SrRu3O9 (space group P21/m), (021) surface, ending in half a plane of O over O, O, Ru2O, 3 O, O, SrO, 2 Ru, SrO, O, 3 O, Ru2O, O, O, 2 O and O | DFT (r2SCAN) | outer atoms move out from slab middle (O) -0.42 Å
C20H26CoF8N4O10 (space group P-1), (100) surface, ending in H over H (out of OH), C, CH, half a plane of H, N, C (out of CH2), N (out of CN), H, half a plane of C4H4, C (out of CN), 2 H (out of CH2), half a plane of H, H, 2 H, O (out of OH), 2 O and F | r²SCAN+rVV10 | outer atoms move out from slab middle (H) -3.57 Å